DFT results

According to MACE-MPA-0 (machine-learned potential), NaVI3 in P63/mmc (remark: not the ground state; without LO-TO splitting) has a maximum zone-center phonon frequency (no LO-TO splitting) of 231 cm⁻¹.